DFT results

| crystal | case | functional | remark | Zn 1s binding energy shift without final-state effects, relative to the Zn average in the defect-free film [eV] | initial-state Zn 1s core-level shift (CLS) from the same atom's binding energy in the pristine structure [eV] |
|---|---|---|---|---|---|
| amorphous phase of InGaZnO4 (3 K/ps quench) | Zn atom (bonded to 5 O; 2.30 Å from the defect) at interstitial H (charge -1; as a hydroxyl; nearest metals Zn at 2.3 Å, Ga at 2.3 Å, In at 2.5 Å, Ga at 2.8 Å and In at 2.8 Å) | r²SCAN | not checked against measurements; a learned potential made the glass; it may ionize in a larger cell; metals trap two of the electrons, and in HSE06 such forms are almost never as stable as charge +1; without the cell's charged background, about 0.2 eV higher per unit of positive charge; with the core hole its sign may differ | 0.23 | -0.15 |